{"formula": "C atom in an interstitial site of the asymmetric 86° (8 9̄ 1 5)/(4 3̄ 1̄ 1̄5) GB in hcp Ru", "case": "site 35 of 84, sorted from most to least stable with an ML potential, 0.97 solute atoms nm⁻²", "xc": "r2SCAN + Landauer transport", "remark": "this method missed its lab check on pure metals' clean boundaries", "impurity-induced excess boundary resistance (resistance × area) [fΩ m²]": 0.053, "Sharvin-corrected specific resistance [fΩ m²]": 0.867, "mean electron reflection probability for incidence from the (8 9̄ 1 5) grain [%]": 55.9, "mean electron reflection probability for incidence from the (4 3̄ 1̄ 1̄5) grain [%]": 61.5, "Landauer–Büttiker conductance per unit area [×10¹⁵ S/m²]": 0.6774}
{"formula": "W substituting for Ru at the Σ3 (112)[1-10] symmetric tilt grain boundary in CsCl-type RuAl", "case": "4.59 solute atoms per nm²", "xc": "LAK + Landauer transport", "remark": "the same calculation in r2SCAN missed its lab check on pure metals' clean boundaries; the solute changed the boundary's structure; may not be converged", "impurity-induced excess boundary resistance (resistance × area) [fΩ m²]": 0.849, "Sharvin-corrected specific resistance [fΩ m²]": 1.55, "R̄ [%]": 67.9, "Landauer–Büttiker conductance per unit area [×10¹⁵ S/m²]": 0.4389}
{"formula": "W at the Σ5 (210)[001] symmetric tilt grain boundary in bcc Mo", "case": "substituting for Mo, 1.13 solute atoms per nm²", "xc": "LAK + Landauer transport", "remark": "the same calculation in r2SCAN missed its lab check on pure metals' clean boundaries; the solute hardly binds there; the solute's site lies off the boundary plane; may not be converged", "impurity-induced excess boundary resistance (resistance × area) [fΩ m²]": 0.006, "Sharvin-corrected specific resistance [fΩ m²]": 0.998, "R̄ [%]": 53.8, "Landauer–Büttiker conductance per unit area [×10¹⁵ S/m²]": 0.5391}
{"formula": "Cl at the asymmetric grain boundary (Σ75, 52.2°, (3 4̄ 0)/(2 1̄1 10)) in face-centered cubic Cu", "case": "lowest-energy decoration found, 2.09 solute atoms per nm²", "xc": "r2SCAN + Landauer transport", "remark": "this method missed its lab check on pure metals' clean boundaries; the solute changed the boundary's structure", "impurity-induced excess boundary resistance (resistance × area) [fΩ m²]": 0.234, "Sharvin-corrected specific resistance [fΩ m²]": 0.430, "R̄ [%]": 33.4, "Landauer–Büttiker conductance per unit area [×10¹⁵ S/m²]": 0.7775}
{"formula": "Co substituting for Si at the Σ11 (113)[1-10] symmetric tilt grain boundary in fluorite CoSi2", "case": "2.13 solute atoms per nm²", "xc": "PBEsol + Landauer transport", "remark": "the same calculation in r2SCAN missed its lab check on pure metals' clean boundaries; what a magnetic solute adds depends strongly on the functional; the functionals differ on the solute's moment; may not be converged; its magnetic state is unsure", "impurity-induced excess boundary resistance (resistance × area) [fΩ m²]": -0.37, "Sharvin-corrected specific resistance [fΩ m²]": 1.50, "R̄ [%]": 54.8, "Landauer–Büttiker conductance per unit area [×10¹⁵ S/m²]": 0.3660}
{"formula": "Ti at the Σ3 (111)[1-10] symmetric tilt grain boundary (coherent twin) in fcc Ir", "case": "substituting for Ir, 5.21 solute atoms per nm²", "xc": "PBEsol + Landauer transport", "remark": "the same calculation in r2SCAN missed its lab check on pure metals' clean boundaries; may not be converged", "impurity-induced excess boundary resistance (resistance × area) [fΩ m²]": 0.263, "Sharvin-corrected specific resistance [fΩ m²]": 0.360, "R̄ [%]": 40.8, "Landauer–Büttiker conductance per unit area [×10¹⁵ S/m²]": 1.134}
{"formula": "B_i at the Σ3 (111)[11̄0] STGB in CsCl-type NiAl", "case": "areal solute density 1.76 atoms/nm²", "xc": "PBEsol + Landauer transport", "remark": "the same calculation in r2SCAN missed its lab check on pure metals' clean boundaries; may not be converged", "impurity-induced excess boundary resistance (resistance × area) [fΩ m²]": 0.013, "Sharvin-corrected specific resistance [fΩ m²]": 0.692, "R̄ [%]": 42.9, "Landauer–Büttiker conductance per unit area [×10¹⁵ S/m²]": 0.6196}
{"formula": "interstitial O at the 31° (5̄ 3̄ 4)/(3̄ 2 1) asymmetric grain boundary in θ-CuAl₂", "case": "site 46 of 88, sorted from most to least stable with an ML potential, 0.91 solute atoms nm⁻²", "xc": "r2SCAN + Landauer transport", "remark": "this method missed its lab check on pure metals' clean boundaries", "impurity-induced excess boundary resistance (resistance × area) [fΩ m²]": 0.083, "Sharvin-corrected specific resistance [fΩ m²]": 1.08, "mean electron reflection probability for incidence from the (5̄ 3̄ 4) grain [%]": 51.4, "mean electron reflection probability for incidence from the (3̄ 2 1) grain [%]": 49.9, "Landauer–Büttiker conductance per unit area [×10¹⁵ S/m²]": 0.4676}
{"formula": "C incorporated interstitially at a (110) twin boundary (TB) in MnP-type NiSi", "case": "areal solute density 2.94 atoms/nm²", "xc": "PBEsol + Landauer transport", "remark": "the same calculation in r2SCAN missed its lab check on pure metals' clean boundaries", "impurity-induced excess boundary resistance (resistance × area) [fΩ m²]": 1.13, "Sharvin-corrected specific resistance [fΩ m²]": 2.27, "R̄ [%]": 58.3, "Landauer–Büttiker conductance per unit area [×10¹⁵ S/m²]": 0.2568}
{"formula": "fcc Rh Σ3(112)[11̄0] symmetric tilt GB with B solute", "case": "solute in interstitial positions, 2.83 per nm² of boundary area", "xc": "PBEsol + Landauer transport", "remark": "the same calculation in r2SCAN missed its lab check on pure metals' clean boundaries; may not be converged", "impurity-induced excess boundary resistance (resistance × area) [fΩ m²]": -0.016, "Sharvin-corrected specific resistance [fΩ m²]": 0.369, "R̄ [%]": 45.9, "Landauer–Büttiker conductance per unit area [×10¹⁵ S/m²]": 1.243}
{"formula": "substitutional Si on Al sites at the Σ5 (210)[001] STGB in L1₂ Al₃Sc", "case": "areal solute density 0.89 atoms/nm²", "xc": "PBEsol + Landauer transport", "remark": "the same calculation in r2SCAN missed its lab check on pure metals' clean boundaries; may not be converged", "impurity-induced excess boundary resistance (resistance × area) [fΩ m²]": 0.070, "Sharvin-corrected specific resistance [fΩ m²]": 1.55, "R̄ [%]": 47.3, "Landauer–Büttiker conductance per unit area [×10¹⁵ S/m²]": 0.3053}
{"formula": "B at the Σ9 symmetric tilt GB in bcc W with boundary plane (114) and tilt axis [11̄0]", "case": "solute in interstitial positions, 1.17 per nm² of boundary area", "xc": "PBEsol + Landauer transport", "remark": "the same calculation in r2SCAN missed its lab check on pure metals' clean boundaries; may not be converged", "impurity-induced excess boundary resistance (resistance × area) [fΩ m²]": -0.010, "Sharvin-corrected specific resistance [fΩ m²]": 1.21, "R̄ [%]": 53.6, "Landauer–Büttiker conductance per unit area [×10¹⁵ S/m²]": 0.4421}